Calculations on W2AlSi3 [P4mm] with DFT-r2SCAN yield a bulk modulus of 217 GPa.
Calculations on Na₂YScO₄ [P2/m] with r2SCAN shifted to the HSE06 gap yield a refractive index at 589 nm normal to the ab plane of 1.78, a n (E ∥ b, λ = 589 nm) of 1.88 and a n (E ∥ a, λ = 589 nm) of 1.88.
With r2SCAN+rVV10, we obtain for CsZnScTe₂Se [Cmcm] an avg. Bader charge (Cs) of 0.78 e, an avg. Bader charge (Zn) of 0.64 e, an avg. Bader charge (Sc) of 1.75 e, an avg. Bader charge (Te) of -1.03 e and an avg. Bader charge (Se) of -1.10 e.
With DFT-r2SCAN, we obtain for CuAu [Pmma] an ε_1 at 633 nm of -10 and an optical dielectric constant (imaginary part, 633 nm) of 8.7.
With DFT-HSE06, we obtain for CuMg₂Cl₆ [C2/m] a calculated E_gap of 2.17 eV.
With r2SCAN+rVV10, we obtain for Tl2LaPmS4 [P2/m] a ΔE_f of -1.71 eV/atom.
With DFT-r2SCAN, we obtain for BaBi2O6 [Fddd] a 5p orbital population per Ba atom (occupied states) of 5.9, an occupied Ba 5p band centre relative to the VBM of -9.84 eV, a 6s orbital population per Bi atom (occupied states) of 1.0, an occupied Bi 6s band centre relative to the VBM of -8.33 eV, a 6p orbital population per Bi atom (occupied states) of 1.1 and an occupied Bi 6p band centre relative to the VBM of -3.44 eV.
Calculations on C20H30Se [C2] with r2SCAN + spin-orbit coupling yield a valence-band spin splitting of 4 meV and a CB spin splitting of 0.00 meV.
With r2SCAN+rVV10, we obtain for Cu2CdSnTe3Se [Cm] a C44 of 28.4 GPa, a C55 of 27.6 GPa, a C66 of 12.4 GPa, a C15 of -0.5 GPa, a C25 of 0.3 GPa and a C35 of -0.1 GPa.
Calculations on NaCa₂Al₂(PO₄)₂(OH)F₄·2H₂O [P2₁/m] with r2SCAN + spin-orbit coupling yield a valence-band spin splitting of 0.00 meV, a valence-band spin-splitting coefficient α of 0.00 eV Å, a CB spin splitting of 0.00 meV and a k-linear conduction-band spin-splitting coefficient of 0.00 eV Å.
Calculations on MgMnP2O7 [P-1] with r2SCAN+U yield a C45 of -16.0 GPa, a C46 of 3.1 GPa and a C56 of -1.2 GPa.
With DFT-r2SCAN, we obtain for Sc₂MgRh₃ [P-3m1] a V/N of 15.9 Å3/atom.
With DFT-r2SCAN, we obtain for BaAg10Ga2 [Fmmm] an absorptive part of the interband relative permittivity at 3 eV of 4.9 and an absorptive part of the interband relative permittivity at 5 eV of 4.6.
Calculations on C₁₁H₁₂ClNO₄ [P-1] with r2SCAN+rVV10 yield a C45 of 1.0 GPa, a C46 of -1.0 GPa and a C56 of -2.4 GPa.
Calculations on KCuFe(PO₄)₂ [P2₁/c] with r2SCAN+U yield an avg. Bader charge (K) of 0.89 e, an avg. Bader charge (Cu) of 1.26 e, an avg. Bader charge (Fe) of 2.07 e, an avg. Bader charge (P) of 3.88 e and an avg. Bader charge (O) of -1.50 e.
With DFT-r2SCAN, we obtain for Cs₃KHg₂H₈ [P-3m1] a splitting of the top two valence bands of 0.12 eV.